La₂WN₄ [Fddd], (010) surface plane, 13.3 Å thick film by HSE06 → EA 2.6 eV
BaIrSbO6 [P312], (11-20) surface, 8.0 Å film by r2SCAN → EA 5.4 eV